First-principles data

Formula, Symmetry, Case, Method, Remark, Result, measured
Cr3MnS4, "P2/m, monoclinic", -, PET-OMat-S (machine-learned potential), not the ground state, lowest Γ-point phonon frequency excluding acoustic modes (imaginary reported as negative) 90.35 cm-1, -
CoIrNi2Si4, "Pm, monoclinic", -, GFN1-xTB (tight binding), -, lowest Γ-point phonon frequency excluding acoustic modes (imaginary reported as negative) 93.53 cm-1, -
Ca2ZrTiO6, "Fm-3m, cubic", -, GGA-PBEsol, -, lowest Γ-point phonon frequency excluding acoustic modes (imaginary reported as negative) -224.6 cm-1, -
Ca3AsSb, "Pmm2, orthorhombic", biaxially strained by +2% in the (001) plane, GGA-PBE, -, lowest Γ-point phonon frequency excluding acoustic modes (imaginary reported as negative) 69.82 cm-1, -
BaZnFeH6, F-43m, -, SevenNet-0 (machine-learned potential), -, lowest Γ-point phonon frequency excluding acoustic modes (imaginary reported as negative) -576.2 cm-1, -
MnTaN2, "P-6m2, hexagonal", -, PET-OMat-S (machine-learned potential), not the ground state, lowest Γ-point phonon frequency excluding acoustic modes (imaginary reported as negative) -193.8 cm-1, -
Al2O3, "R3m, rhombohedral", -, SevenNet-0 (machine-learned potential), -, lowest Γ-point phonon frequency excluding acoustic modes (imaginary reported as negative) 210.8 cm-1, -
Sb2Te3, R-3m, +3% biaxial strain in the (0001) plane, PBE+D3(BJ), -, lowest Γ-point phonon frequency excluding acoustic modes (imaginary reported as negative) 51.90 cm-1, -
ZrGeSi2O8, P3m1, -, PET-OMat-S (machine-learned potential), -, lowest Γ-point phonon frequency excluding acoustic modes (imaginary reported as negative) -125.5 cm-1, -
CuIn2Al3O8, "Cm, monoclinic", -, MACE-MPA-0 (machine-learned potential), -, lowest Γ-point phonon frequency excluding acoustic modes (imaginary reported as negative) 59.00 cm-1, -
PbGeSi4N8, "R3m, rhombohedral", -, GFN1-xTB (tight binding), -, lowest Γ-point phonon frequency excluding acoustic modes (imaginary reported as negative) 128.9 cm-1, -
CoCl2, -, sheet, GGA-PBEsol, -, lowest Γ-point phonon frequency excluding acoustic modes (imaginary reported as negative) 157.5 cm-1, -
MgCdZn2O4, "Pm, monoclinic", -, MACE-MPA-0 (machine-learned potential), -, lowest Γ-point phonon frequency excluding acoustic modes (imaginary reported as negative) 24.84 cm-1, -
PbAl2TiO6, "P4/mmm, tetragonal", -, SevenNet-l3i5 (machine-learned potential), -, lowest Γ-point phonon frequency excluding acoustic modes (imaginary reported as negative) -376.8 cm-1, -
V2GeSi3, C2, -, GGA-PBEsol, -, lowest Γ-point phonon frequency excluding acoustic modes (imaginary reported as negative) 161.4 cm-1, -
sulvanite-type Cu3VTe4, -, -, MACE-MPA-0+D3(BJ) (machine-learned potential), -, lowest Γ-point phonon frequency excluding acoustic modes (imaginary reported as negative) 56.94 cm-1, -
PdAs2, "I4/mmm, tetragonal", biaxially strained by +2.4% in the (001) plane, vdW-DF-cx, -, lowest Γ-point phonon frequency excluding acoustic modes (imaginary reported as negative) 33.64 cm-1, -
TiSiO4, "Cmmm, orthorhombic", -, rigid-ion Morse (force field), -, lowest Γ-point phonon frequency excluding acoustic modes (imaginary reported as negative) 38.39 cm-1, -
ordered In0.5Al0.5P, "P-4m2, tetragonal", "[110] axis strained by +1%, remaining dimensions unchanged", GFN1-xTB (tight binding), -, lowest Γ-point phonon frequency excluding acoustic modes (imaginary reported as negative) 70.08 cm-1, -
W3TaO8, P2/m, -, GGA-PBE, -, lowest Γ-point phonon frequency excluding acoustic modes (imaginary reported as negative) 90.62 cm-1, -
β-quartz SiO2, -, biaxially strained by -1.5% in the (10-10) plane, MACE-MPA-0 (machine-learned potential), -, lowest Γ-point phonon frequency excluding acoustic modes (imaginary reported as negative) -85.20 cm-1, -
AlAsO4, I-4, -1% uniaxial strain along [001], GGA-PBEsol, -, lowest Γ-point phonon frequency excluding acoustic modes (imaginary reported as negative) 136.1 cm-1; average electronic part of the relative permittivity 2.443; polarization-averaged long-wavelength refractive index 1.563; refractive index difference n_e − n_o 0.006, "unstrained AlAsO4 (trigonal, P3121): refractive index 1.596 (at 589.6 nm)"
Al5InSb6, "P31m, trigonal", "+2% biaxial strain in (0001), no Poisson relaxation", LDA, -, lowest Γ-point phonon frequency excluding acoustic modes (imaginary reported as negative) 42.92 cm-1, -
ZrSiS4, Cmmm, -, LDA, -, lowest Γ-point phonon frequency excluding acoustic modes (imaginary reported as negative) -34.71 cm-1, -
NbSi5C6, P3m1, -, PET-OMat-S (machine-learned potential), -, lowest Γ-point phonon frequency excluding acoustic modes (imaginary reported as negative) 84.03 cm-1, -
CdSnPBi, "R3m, rhombohedral", -, GGA-PBEsol, -, lowest Γ-point phonon frequency excluding acoustic modes (imaginary reported as negative) 35.20 cm-1, -
InAl2BP4, "P3m1, trigonal", "[0001] axis strained by +1.5%, remaining dimensions unchanged", PET-OMAD-S (machine-learned potential), -, lowest Γ-point phonon frequency excluding acoustic modes (imaginary reported as negative) 53.66 cm-1, -
AlNbO4, "P-1, triclinic", -, r²SCAN, -, lowest Γ-point phonon frequency excluding acoustic modes (imaginary reported as negative) 86.85 cm-1; average electronic part of the relative permittivity 4.147; polarization-averaged long-wavelength refractive index 2.037, -
ordered AlSe0.5S0.5, -, "sheet, under an in-plane biaxial strain of -1%", r²SCAN, -, lowest Γ-point phonon frequency excluding acoustic modes (imaginary reported as negative) 76.85 cm-1, -
rock-salt TaC, -, "-2.4% biaxial strain in (001), no Poisson relaxation", GGA-PBE, -, lowest Γ-point phonon frequency excluding acoustic modes (imaginary reported as negative) 528.9 cm-1, -
ZrTa3Si4C8, "I-4m2, tetragonal", -, PET-OMAD-S (machine-learned potential), -, lowest Γ-point phonon frequency excluding acoustic modes (imaginary reported as negative) 89.77 cm-1, -
LiAsO3, "R-3c, rhombohedral", -, LDA, -, lowest Γ-point phonon frequency excluding acoustic modes (imaginary reported as negative) -121.4 cm-1, -